compound & symmetry & theory & cell volume per atom [A^3/atom] \\
\hline
Sc$_{48}$AgZn$_7$Ga$_8$C$_{16}$ & Fm$\bar{3}$m & DFT-r2SCAN & 18 \\
ZnNiRuO$_4$ & Imm2 & r2SCAN+U & 11 \\
WSeF$_2$ & P31m & r2SCAN+U+rVV10 & 18 \\
TiBe$_6$ & I4/mmm & DFT-r2SCAN & 9 \\
Bi$_2$IrO$_7$ & C2/m & r2SCAN+rVV10 & 13 \\
Nb$_5$N$_4$ & Cm & DFT-r2SCAN & 12 \\
CuGeC & P3 & DFT-r2SCAN & 15 \\
BaCo$_2$RuO$_5$ & R$\bar{3}$m & r2SCAN+U & 13 \\
KSr$_2$Ti$_2$OsO$_9$ & P4mm & r2SCAN+U & 12 \\
Sn2SiO4 & I41/amd & r2SCAN+rVV10 & 17 \\
Sc2Mn3Co & C2/m & DFT-r2SCAN & 15 \\
BiSc$_3$Te$_6$ & P2$_1$/m & r2SCAN+rVV10 & 32 \\
Ti3Cu3Sb4 & P-3m1 & r2SCAN+rVV10 & 19 \\
HfGe$_4$Bi$_5$ & Pmm2 & r2SCAN+rVV10 & 26 \\
fresnoite-type K$_2$V$_3$O$_8$ & - & DFT-HSE06 & 16 \\
Y3BiO6 & P-1 & r2SCAN+rVV10 & 15 \\